Simulation summary

PET-OMat-S (machine-learned potential) predicts that PbSn3Se3S (space group #123) (remark: doubtful: the cell and its end members may not have kept one structure) has an energy of mixing from Sn3PbSe4 and Sn3PbS4 in the Pm-3m structure of 8.896 meV/atom.